{"compound": "amorphous Al55Y21Ta15Si9 oxide", "method": "a learned potential", "density [g/cm³]": 4.385, "number density [atoms/nm³]": 78.83, "mean coordination of the cations": 5.058}
{"compound": "amorphous Sb22Si19Ge12Te47", "method": "r²SCAN", "remark": "a learned potential made the glass", "static dielectric constant": 20.6}
{"compound": "glassy Si–La–O (26.1 at.% Si, 8.7 at.% La and 65.2 at.% O)", "method": "r²SCAN with HSE06's shift", "remark": "a learned potential made the glass", "refractive index at 633 nm": 1.650}
{"compound": "glassy GeSeS (atomic ratio Ge:Se:S = 40:24:36)", "method": "r²SCAN with HSE06's shift", "remark": "a learned potential made the glass; this method failed a lab check: Tauc gap, between like materials", "computed Tauc gap [eV]": 1.35}